Computed values

According to r²SCAN+D3(BJ), a 2D sheet of Ga5InSe6 (Cm, monoclinic) (2 layers) has an average nearest-neighbor distance of 2.463 Å, a separation of the outermost nuclei along the surface normal of 12.98 Å and an average layer-to-layer distance of 8.131 Å.